First-principles data

According to r2SCAN+rVV10//rev-vdW-DF2, BH<sub>2</sub> adsorbed on Mo(110) with an O precoverage of 8.0 nm⁻² (1.12 nm² cell) (remark: the same calculation in rev-vdW-DF2 missed its lab check on clean surfaces) has a formation energy w.r.t. BH<sub>3</sub>(g) + H<sub>2</sub>(g) of -1.93 eV and a shift in adsorption energy vs. the clean surface (positive if weaker) of 0.72 eV.
According to transition-state theory on r2SCAN+rVV10, (cyclopentadienyl)tris(dimethylamido)hafnium adsorbed on a full inhibitor layer of pyridine (bound by pyridine → pyridine*; 2.5 per nm²) on clean Ru(0001) (1.57 nm² cell) (remark: not checked against measurements; with estimated vibrations) has an Arrhenius parameter E<sub>a</sub> of molecular desorption at 250 °C of 0.89 eV, a log10 of the prefactor of molecular desorption in s⁻¹ at 250 °C of 19.1, a 150 °C rate constant for desorption as the intact molecule, as log10(k/s⁻¹) of 8.5, a 250 °C rate constant for desorption as the intact molecule, as log10(k/s⁻¹) of 10.5 and a 350 °C rate constant for desorption as the intact molecule, as log10(k/s⁻¹) of 11.9.
At the PBEsol + Boltzmann transport with a constant mean free path level, ZrNi2 (space group Fd-3m) (r2SCAN structure) (remark: not checked against measurements; the lattice has imaginary phonons at 295 K in one or more functionals) shows a transverse orbital magnetoresistance ratio averaged over three axes for field times mean free path of 100 T nm of 1.4 %, a transverse orbital magnetoresistance ratio averaged over three axes for field times mean free path of 1000 T nm of 44 %, a longitudinal orbital magnetoresistance Δρ/ρ at Bℓ = 100 T nm, averaged over three axes of 0.74 % and a longitudinal orbital magnetoresistance Δρ/ρ at Bℓ = 1000 T nm, averaged over three axes of 16 %.
At the CCSD(T)//ωB97X-D3(BJ) level, the gas-phase dissociation BMe2I → BMe2 + I (remark: not checked against measurements) shows a bond dissociation energy at 0 K of 3.66 eV.
At the PBEsol ΔSCF on r2SCAN geometries level, interstitial H in CuAu-I ordered InGaAs2 (space group P-4m2) (In and Ga in alternate (001) planes (the real alloy is mostly random), charge +1, atom: In with 4 As at 2.61 to 2.65 Å, 4.2 Å from the defect) (remark: such values missed their lab check, which had only other elements; one k-point can split like atoms by about 0.3 eV) shows an In 3d core-level binding energy shift from the defect-free crystal of 0.24 eV.
According to ωB97M-V/SMD//B3LYP-D4, the transition state in the aqueous cleavage of the Zr-O bond of Zr(OH)2F-OZr(OH)3 (a cluster model of ZrO2) by acid hydrolysis with H3O⁺ (3 further explicit waters, etchant at 1 mol/L, hydrolysis; at this point: Zr-O breaks) has a Wiberg bond index (WBI) for the Zr-O bond to the departing group of 0.05, an IAO partial charge of the central Zr of 1.87 e and an IAO charge q(O) of the leaving atom of -0.81 e.
According to scalar-relativistic LDA, an isolated neutral Cl–Nb atom pair (lowest electronic state found, relative to the separate atoms) (remark: not checked against measurements) has a V(r = 0.6 Å) of 736.4 eV, a V(r = 0.7 Å) of 454.7 eV, a V(r = 0.8 Å) of 288.3 eV, a V(r = 0.9 Å) of 182.2 eV, a V(r = 1 Å) of 114.2 eV and a V(r = 1.1 Å) of 73.08 eV.
According to PBEsol on r2SCAN geometries, Al migration by the vacancy mechanism in NiSi (space group Pnma) (on Si's site, paired with a vacancy of Si, axes b < a < c) (remark: the same calculation in r2SCAN missed its lab check; an upper bound) has an E<sub>a</sub> for diffusion at constant c<sub>v</sub> of 1.49 eV.
According to r2SCAN on an unrelaxed geometry taken from a crystal, gaseous Ta(C7H7)(C5H4Me) (C7H7 has SMILES C1=CC=C[CH-]C=C1) (from the crystal with space group P21/c, 4 formula units per primitive cell) has an energy of the S = 3/2 state relative to the S = 1/2 state of 311 kJ/mol.
At the r2SCAN-D4/SMD//B3LYP-D4 level, Si–C bond scission by water in the low-k SiOCH cluster model Si(CH<sub>3</sub>)<sub>2</sub>(OH)–CH<sub>3</sub> under aqueous conditions (3 further explicit waters, in pure water, dissociative path) (remark: this method missed its lab check) shows a ΔG‡(25 °C, largest rise from reactants or any earlier minimum) of 178.4 kJ mol⁻¹ and a log10 k (Eyring, per bond, k in s⁻¹, 25 °C, pure water) of -18.5.
According to harmonic transition-state theory on r2SCAN+rVV10//rev-vdW-DF2, the CH<sub>2</sub>OH* → CHOH* + H* step on the Si-terminated PtSi(011) slab (axes b < a < c) (remark: the same calculation in rev-vdW-DF2 missed its lab check on barriers; the barrier may be too low, as DFT didn't follow the whole path) has a log10 k<sub>f</sub>(200 °C) in s⁻¹ of -0.4, a log10 k<sub>f</sub>(300 °C) in s⁻¹ of 1.9, a log10 k<sub>f</sub>(400 °C) in s⁻¹ of 3.5 and a log10(k<sub>rev</sub>/s⁻¹) at 300 °C, per site at unit coverages of 4.0.
At the r2SCAN+rVV10 level, the reaction NH2* + BuPO3H2 → O2P(OH)Bu* + NH3 (BuPO3H2 = butylphosphonic acid) on AlN(0001), with NH2 on three in four of the top Al atoms and NH3 on the rest (1.00 nm² cell) (remark: this method missed its lab check on barriers; a higher saddle may lie on the way; the polar slab has an unscreened field) shows a barrier height measured from the adsorbed state of 2.91 eV and a TS energy relative to separated reactants of 1.83 eV.